The (10-10) surface plane of H-phase AlNTi2 was studied in DFT (r2SCAN), where its surface energy σ equals 1.87 J/m2.
Within DFT (r2SCAN), the (10-14) surface of ThUC2 (R-3m) is found to have a surface energy σ of 1.13 J/m2.